LuMg4O4N (I4/mmm) was studied in HSE06, where its calculated Eg (direct) equals 1.88 eV, its ρ equals 5.53 g/cm3 and its energy above the lowest-energy combination of other phases equals 102 meV/atom.

Within HSE06, Li2GeS3 (lithium metathiogermanate) (C2/m) is found to have a calculated Eg (direct) of 2.05 eV.

Within HSE06, Ba(BF4)2 (barium tetrafluoroborate) (C2/m) is found to have a calculated Eg (direct) of 10.64 eV.

Within HSE06, Rb7Ag3W2O8 (Cm) is found to have a calculated Eg (direct) of 1.30 eV.

Rb2PtS2 (Immm) was studied in HSE06, where its calculated Eg (direct) equals 3.02 eV, its ρ equals 5.37 g/cm3 and its energy above the lowest-energy combination of other phases equals -81 meV/atom.

Within HSE06, LiW2N4H3 (R3m) is found to have a calculated Eg (direct) of 1.87 eV.

Within HSE06, CaHgSn2O6 (R3) is found to have a calculated Eg (direct) of 2.83 eV and a ρ of 6.97 g/cm3.

Within HSE06, elpasolite Cs2NaYF6 (Fm-3m) is found to have a calculated Eg (direct) of 9.12 eV, a ρ of 4.31 g/cm3 and an energy above the lowest-energy combination of other phases of -18 meV/atom.

Within HSE06, Ba2NF (I41/amd) is found to have a calculated Eg (direct) of 1.21 eV.

Within HSE06, BaBr2Cl4 (I422) is found to have a calculated Eg (direct) of 3.33 eV.

Within r2SCAN, Cs2CdZrSe4 (Fddd) is found to have a calculated Eg (direct) of 2.96 eV.

GeSeS (Cc) was studied in HSE06, where its calculated Eg (direct) equals 3.25 eV and its ρ equals 3.81 g/cm3. In experiments on GeSeS (β), the density is 3.6 g/cm³ (phase obtained by shock compression).

Tl2ICl (Fm-3m) was studied in HSE06, where its calculated Eg (direct) equals 2.26 eV.

Within HSE06, LaBi3O4Cl4 (Amm2) is found to have a calculated Eg (direct) of 3.68 eV, a calculated band gap including spin-orbit coupling of 3.22 eV, a ρ of 6.94 g/cm3 and an energy above the lowest-energy combination of other phases of -4 meV/atom.

AlGeSbTe (P3m1) was studied in HSE06, where its calculated Eg (direct) equals 1.38 eV.

LuAlF6 (Fm-3m) was studied in r2SCAN, where its calculated Eg (direct) equals 7.52 eV.

Within HSE06, KLiCuF5 (Amm2) is found to have a calculated Eg (direct) of 2.30 eV and a ρ of 3.15 g/cm3.

Within HSE06, RbHgCl2 (Cmmm) is found to have a calculated Eg (direct) of 3.08 eV.

Within r2SCAN+rVV10, CsRbPt (P63/mmc) is found to have a calculated Eg (direct) of 2.09 eV.

K2GeAs2O6 (R-3m) was studied in HSE06, where its calculated Eg (direct) equals 4.65 eV and its ρ equals 4.23 g/cm3.

Within HSE06, Cu2Al2Se3S (C2) is found to have a calculated Eg (direct) of 2.47 eV.

KMgBr2Cl (Cmcm) was studied in HSE06, where its calculated Eg (direct) equals 5.46 eV.

HCl (Cmc21) was studied in r2SCAN, where its calculated Eg (direct) equals 6.45 eV.

InGeTe3 (P-31m) was studied in HSE06, where its calculated Eg (direct) equals 1.30 eV.